Computed values

formula, space group, case, method, remark, result
C2H4 adsorbed on Ir(111) precovered with 3.9 CH3C per nm², -, 1.03 nm² cell, optB88-vdW//rev-vdW-DF2, the same calculation in rev-vdW-DF2 missed its lab check on clean surfaces, adsorption energy (negative if bound) -1.12 eV; change in adsorption energy from the clean surface (positive if weaker) 0.23 eV
amorphous In-Zn-O with In:Zn = 1:1, -, "Zn atom (bonded to 4 O at 1.93 to 2.15 Å), defect-free, melt-quenched sample 4", r²SCAN, such values missed their lab check; a learned potential made the glass, quadrupole coupling C_Q of ⁶⁷Zn 14.7 MHz; field-gradient asymmetry η 0.62
isolated neutral Se–Zr diatomic system, -, "ΔE = E_pair − ΣE_atom, lowest electronic state identified", scalar-relativistic Hartree-Fock, not checked against measurements, interaction energy (0.3 Å apart) 8632.6 eV; interaction energy (0.35 Å apart) 5819.4 eV; interaction energy (0.4 Å apart) 4027.3 eV; interaction energy (0.45 Å apart) 2904.8 eV; interaction energy (0.5 Å apart) 2159.8 eV; interaction energy (0.6 Å apart) 1146.3 eV
gaseous InMe(SiMe3), -, name: methyl(trimethylsilyl)indium, ωB97M-V//ωB97X-D3(BJ), not checked against measurements, vertical ionization energy 6.23 eV; adiabatic ionization energy 5.35 eV; vertical electron affinity 0.72 eV; adiabatic electron affinity 1.31 eV; anion vertical detachment energy 1.67 eV
(-111)-oriented monoclinic ZrO2 after surface hydroxylation (4.5 × 10¹⁴ OH/cm² in bridging sites), -, "surface Zr atom (bonded to 6 O, and to S of the adsorbate; 1.8 Å below the adsorbate-free surface's top heavy atom; one of 2 alike) beside reacted H2S (split into SH (on Zr) and H (on O)), surface coverage 0.75 nm⁻²", PBEsol ΔSCF on r2SCAN+rVV10 geometries, "its lab check passed, but had no case like this; other products may be lower; less sure for a transition metal in a compound", core-level Zr 3d5/2 binding-energy shift (relative to the substrate's own line) -0.01 eV
aluminum, Fm-3m, "Ni_Al at the (111) intrinsic stacking fault, bulk site taken as the zero of energy", r2SCAN (VASP), not checked against measurements, "site energy (1.2 Å from the fault's middle, in hexagonal stacking) 0.061 eV; site energy (3.5 Å from the fault's middle, in cubic stacking) 0.082 eV; site energy (5.8 Å from the fault's middle, in cubic stacking) -0.033 eV; site energy (10.4 Å from the fault's middle, in cubic stacking) -0.014 eV"
monoclinic (P21/c) HfO2 with C on 12.5% of the cation sites, -, "stress-free, one quasi-random Hf28C4O64 cell", r2SCAN+rVV10, -, density 9.138 g/cm³; effective polar phonon frequency 357 cm-1
gas-phase reaction Ru(MeCp)(dmpd) + H2 → Ru(dmpd)H + MeCpH, -, "dmpd: 2,4-dimethylpentadienyl", ωB97M-V//PBE0-D3(BJ), not checked against measurements; the saddle lies below the separated products; oxidative addition wasn't searched, "activation enthalpy at 298 K (one step, from separated reactants) 197.9 kJ/mol; Gibbs energy of activation at 298 K and 1 bar (one step, from separated reactants) 233 kJ/mol; Gibbs energy of activation at 500 K and 1 bar (one step, from separated reactants) 259 kJ/mol; Gibbs energy of activation at 700 K and 1 bar (one step, from separated reactants) 285 kJ/mol"
AlH(CH3)2 adsorbed on the Al/Ir termination of IrAl(110), -, -, detailed balance with unit sticking on RPBE//rev-vdW-DF2, the same calculation in rev-vdW-DF2 missed its lab check on binding energies; a bond is so stretched that an adsorbate may be little more than its pieces, log10 of the desorption rate constant in s⁻¹ (200 °C) -5.0; log10 of the desorption rate constant in s⁻¹ (300 °C) -1.2; log10 of the desorption rate constant in s⁻¹ (400 °C) 1.4
gaseous SnMe3(NSi2H6)⁻, -, "doublet, anion of: (disilylamido)trimethyltin", ωB97X-D3(BJ), the ion is at best metastable, Hirshfeld charge on the Sn atom 0.35 e; least positive Hirshfeld charge on one methyl ligand -0.27 e; most positive Hirshfeld charge on one methyl ligand -0.22 e; Hirshfeld charge on the disilylamido ligand -0.65 e; Hirshfeld spin population on the Sn atom 0.51; lowest Hirshfeld spin population on one methyl ligand 0.03
P3 Pd7, R-3, at the r2SCAN equilibrium geometry, LAK + Boltzmann transport with a constant mean free path, not checked against measurements, "transverse orbital magnetoresistance Δρ/ρ (averaged over three axes, with field times mean free path at 100 T nm) 3.3 %; transverse orbital magnetoresistance Δρ/ρ (averaged over three axes, with field times mean free path at 1000 T nm) 74 %; longitudinal orbital magnetoresistance Δρ/ρ (averaged over three axes, with field times mean free path at 100 T nm) 2.0 %; longitudinal orbital magnetoresistance Δρ/ρ (averaged over three axes, with field times mean free path at 1000 T nm) 32 %"
amorphous InGaZnO4 (a-InGaZnO4), -, "O atom (neighbours Ga at 1.92 Å (which has 4 O), Zn at 2.08 Å (4 O), Zn at 2.08 Å (4 O), In at 2.18 Å (5 O)), quenched structure 4, no defects, broadening of 1 eV, energy axis shifted so the ZnO peak matches experiment", r2SCAN with half a core hole, such values missed their lab check; a learned potential made the glass, onset of the O K-edge absorption (where the cross-section reaches 0.25 Mb) 532.07 eV; centroid of the O K-edge absorption (over 528 to 548 eV) 538.74 eV; peak energy of the O K-edge absorption (the only peak) 536.6 eV